Computed values

Q: What does r2SCAN give for an O atom (bonded to 3 In and 1 Zn; 2.97 Å from the defect) at an O vacancy holding one H (charge +1; as H on metal; the missing O was bonded to 3 In and 1 Zn; nearest metals Zn at 1.8 Å, In at 2.1 Å, In at 2.5 Å, In at 2.6 Å and Zn at 3.6 Å) in amorphous phase of In-Ga-Zn-O with 3:1:2 cation stoichiometry (remark: not checked against measurements; a learned potential made the glass; without the cell's charged background, about 0.2 eV higher per unit of positive charge; with the core hole its sign may differ)?
A: The initial-state O 1s binding-energy shift (relative to its element's mean in the defect-free film) is 0.00 eV and the initial-state O 1s binding-energy shift (relative to the same atom without the defect) is -0.01 eV.

Task: estimate the rev-vdW-DF2 result for a 1,3-cyclohexadiene overlayer on rhodium(111) (1.01 nm² cell, chd: 1,3-cyclohexadiene) (remark: not checked against measurements; a forced packing, past saturation).
Answer: mean adsorption energy per adsorbate (negative if bound) (4.0 per nm²) -1.03 eV

Task: estimate the HSE06 result for an O atom (bonded to 2 Si at 1.64 to 1.65 Å and 1 Hf at 2.48 Å; 1.7 Å from the defect's centre; 0.7 Å into the amorphous SiO2 from the interface) at an O vacancy (charge +2; 0.2 Å into the monoclinic HfO2 from the interface) in a stack of m-HfO2(001) on a-SiO2 (remark: one small model of the interface; includes a wider rearrangement of the stack; atoms move off their sites; the defect has rebonded away from its first site; not converged with the cell's size).
Answer: intrinsic-atomic-orbital (IAO) charge of O (ground state) -0.91 e

Task: estimate the r²SCAN+rVV10 result for AlN (wurtzite), Cr content 8.33% of cation sites (zero external stress, random alloy modelled by one Al44Cr4N48 SQS) (remark: the cell is held, and may deform if free).
Answer: static permittivity perpendicular to c (at fixed strain) 9.17 and static permittivity along c (at fixed strain) 10.17

Q: What does HSE06-D3//r²SCAN+rVV10 give for HCl adsorbed on bare Ge(100), with buckled dimers (p(2×2)) (coverage 0.78 per nm², intact) (remark: the same calculation in r2SCAN+rVV10 missed its lab check; at best metastable, as a reacted form is lower in r2SCAN+rVV10)?
A: The adsorption energy (negative if bound) is -0.39 eV.

Task: estimate the PBEsol result for Co segregated to the Σ11 (113)[1-10] symmetric tilt GB in face-centred cubic Ir (taking the place of iridium atoms, 2.72 solute atoms per square nanometre).
Answer: magnetic moment of the Co solute 1.27 μB

Q: What does LDA give for perovskite-type SrTiO3 in which hafnium replaces 1 of the titanium atoms in 4 formula units (film orientation: (001), biaxial strain: -2%, SG: P4) (remark: not checked against measurements; for one orientation of the dopants)?
A: The strain energy relative to the stress-free cell is 23.3 meV per formula unit and the mean in-plane stress (positive if tensile) is -4.7 GPa.

Q: What does DD-PBE0 on r²SCAN geometries give for In_i in amorphous Al3O3N (q = +3 e, Fermi level in mid-gap, arithmetic mean over the global-minimum sites of the cells) (remark: not checked against measurements; a learned potential made the glass)?
A: The solution energy (against a free In atom) is -0.88 eV.

Task: estimate the TASK result for a Si dangling bond (backed by three Si, a model of the Pb1 centre) near the interface of SiO2 on Si(001) (model 2) (1.1 Å into the Si from interface 2) (remark: one site in one model; the same calculation in HSE06 failed its lab check).
Answer: effective correlation energy U (charge 0) 1.18 eV

Q: What does HSE06 give for Fe on Hf's site in HfZrO4 (space group Pc) (polar orthorhombic phase, Hf and Zr in alternate (001) planes, charge -1, spin 5/2, about C1 symmetry, nucleus: O with 2 Zr at 2.10 to 2.23 Å, 1 Fe at 2.17 Å and 1 Hf at 2.24 Å, 2.17 Å from the atom with the most spin)?
A: The principal ¹⁷O hyperfine value (smallest in size) is -5.59 MHz, the principal ¹⁷O hyperfine value (middle in size) is -6.15 MHz, the principal ¹⁷O hyperfine value (largest in size) is -13.8 MHz and the core-polarization part of the isotropic ¹⁷O hyperfine coupling is 2.07 MHz.

Q: What does rev-vdW-DF2 give for the band of the twist of CH2 bonded to C and Si (mixed with the rock of CH3 bonded to C; the lower in wavenumber of 2 such; one mode per cell) at the reacting site after the step O-H* + Si(nPr)Cl3 → O-Si(nPr)Cl2* + HCl on Q³ α-cristobalite SiO2(101) surface (4.9 SiOH nm⁻²) (cell area 1.6 nm²) (remark: such values missed their lab check in r2SCAN+rVV10; the product may have lower forms)?
A: The harmonic wavenumber is 990 cm-1.

Task: estimate the PBEsol result for SnAu2Sc2 (space group P4/mbm) (r2SCAN lattice parameters and atomic positions).
Answer: mean Fermi velocity 5.92 ×10⁵ m/s

Task: estimate the DD-r²SCAN result for the Rh_C defect in diamond (C) (charge-state-specific ground-state geometry) (remark: the spin is unsure).
Answer: relaxation volume (charge -1, Fermi level at the valence band top) 12.8 Å³, relaxation volume (charge -1, Fermi level at the conduction band bottom) 11.9 Å³, slope of the formation energy with tensile biaxial strain in the (001) plane (charge -1, Fermi level at the valence band top, minimum over orientations) -816 meV/%, slope of the formation energy with tensile biaxial strain in the (001) plane (charge -1, Fermi level at the valence band top, maximum over orientations) -597 meV/%, slope of the formation energy with tensile strain under uniaxial stress along [110] (charge -1, Fermi level at the valence band top, minimum over orientations) -575 meV/% and slope of the formation energy with tensile strain under uniaxial stress along [110] (charge -1, Fermi level at the valence band top, maximum over orientations) -232 meV/%

Q: What does HSE06 on r²SCAN geometries give for ZnO (P63mc) with Zr on 2.78% of the Zn sites (1.2×10²¹ cm⁻³) (periodic array of neutral dopants, at the undoped r2SCAN lattice, no spin-orbit coupling) (remark: this method missed its lab check)?
A: The rise of the absorption edge (undoped host with as many electrons in rigid bands) is 1.887 eV, the optical effective mass (undoped host with as many electrons in rigid bands) is 0.533 m_e and the unscreened plasma energy (undoped host with as many electrons in rigid bands) is 2.47 eV.

Task: estimate the RPBE result for Cu_2 cluster on the clean NiAl(110) surface (most stable structure located, not reacted with the substrate) (remark: the same calculation in r2SCAN+rVV10 missed its lab check).
Answer: binding energy per atom against isolated adatoms (positive if bound) 0.05 eV, energy to detach one atom as an isolated adatom 0.11 eV, energy per atom relative to the bulk metal 0.40 eV and binding energy per atom against free atoms (positive if bound) 2.64 eV

Q: What does scalar-relativistic r²SCAN give for the isolated neutral Ar–Pt diatomic system (lowest electronic state found, unrestricted calculation)?
A: The expectation value of S² (2.2 Å apart) is 0.00, the expectation value of S² (2.4 Å apart) is 2.00, the expectation value of S² (2.6 Å apart) is 2.00 and the expectation value of S² (2.8 Å apart) is 2.00.

Task: estimate the r2SCAN result for La on Zr's site in a stack of orthorhombic Hf0.5Zr0.5O2 between W(001) electrodes (8.1 Å from the electrode's outer plane at interface 2, in the orthorhombic Hf0.5Zr0.5O2, at a site bonded to 7 O, 7.5×10¹³ per cm²) (remark: one site in one model; not checked against measurements).
Answer: formation energy at the electrode's Fermi level (against double hcp La and hcp Zr) 0.22 eV

Q: What does HSE06+D3(BJ)//r²SCAN+rVV10 give for a 4-atom Ir cluster on Si(111), with one CH3 on each top Si atom (lowest form found, unreacted with the surface) (remark: the same calculation in r2SCAN+rVV10 missed its lab check; may include a change of the surface itself; an atom lies within the surface; includes the cost of raising sunken adatoms to the surface; rests on an intact structure that is metastable against reacting with the surface)?
A: The binding energy per atom against isolated adatoms (positive if bound) is -0.30 eV.

Q: What does r²SCAN + T-matrix and Boltzmann transport give for Li on C's site in 4H-SiC (space group P63mc) (4H polytype, quasi-cubic (k) C site, charge +3, Li relaxed off the site, like an interstitial beside a vacancy, no free-carrier scattering, 1e20 defects/cm³, averaged over directions) (remark: this method missed its lab check on dopants that give free carriers; the defect's scattering is probably a little low)?
A: The lattice thermal conductivity at 200 K is 278 W/(m K), the lattice thermal conductivity at 400 K is 124 W/(m K) and the lattice thermal conductivity at 600 K is 86.3 W/(m K).

Task: estimate the ωB97M-V/SMD//B3LYP-D4 result for the aqueous cleavage of the Si-N bond of Si(NH2)3-NHSi(CH3)3 (a cluster model of SiCN) by OH⁻ (3 further explicit waters, etchant at 1 mol/L, associative path) (remark: this method missed its lab check; in ωB97M-V/SMD it lies below a neighboring minimum, so is no barrier from that side).
Answer: Gibbs energy of the third transition state relative to the separated reactants (Si-N breaks, 25 °C) 47.6 kJ/mol

Q: What does scalar-relativistic PBE0 give for the isolated neutral Rb–Nb diatomic system (lowest potential curve found, separated-atom asymptote set to zero) (remark: not checked against measurements)?
A: The interaction energy (1.3 Å apart) is 59.63 eV, the interaction energy (1.4 Å apart) is 40.05 eV, the interaction energy (1.5 Å apart) is 26.96 eV, the interaction energy (1.6 Å apart) is 18.10 eV, the interaction energy (1.8 Å apart) is 8.031 eV and the interaction energy (2 Å apart) is 3.522 eV.

Q: What does PBEsol give for a rutile TiO2 supercell (8 formula units) with 1 Ga and 1 P substituting for Ti atoms (configuration: lowest energy found, geometry: stress-free, space group: P1, axes: ideal rutile with a ≤ b, single domain, 0 K, fixed strain) (remark: the same calculation in r2SCAN+rVV10 missed its lab check; functionals give different space groups; the cell is polar, so this may be a frozen ferroelectric's response; undoped rutile TiO2 comes out much too soft)?
A: The lowest principal static permittivity is 78.9, the middle principal static permittivity is 82.4 and the highest principal static permittivity is 88.9.

Q: What does RPBE on r²SCAN+rVV10 geometries give for a wurtzite-type GaN(0001) capacitor with O-terminated RuO2(101) electrodes at zero bias (tFE = 8 cation layers, rutile RuO2 strained to the FE lattice, monodomain) (remark: not checked against measurements; the electrode is strained by up to 5.2%; an electrode reconstructed; an interface reacted)?
A: The out-of-plane electric field in the film (negative if it opposes the polarization) is -4.1 MV/cm.

Task: estimate the optB88-vdW//rev-vdW-DF2 result for *SiF2N(CH3)2 → *SiFN(CH3)2 + *F on t-MoSi2(112) (tetragonal phase, Si-terminated) (remark: the same calculation in rev-vdW-DF2 missed its lab check).
Answer: activation barrier from the adsorbed reactant 0.75 eV